Calculated properties

* Nb₅N₆ in P6₃/mcm: DFT (r2SCAN) (remark: metallic, and in good metals electrons carry most of the heat) electronic thermal conductivity κ_e at room temperature estimated using the Wiedemann-Franz law 4.7 W/(m K), Pugh's ductility index (B/G) 1.75, longitudinal speed of sound 8.25 km/s, transverse acoustic velocity 4.69 km/s, average sound velocity 5.22 km/s, θ_D 696 K, lower limit of lattice thermal conductivity 2.0 W/(m K)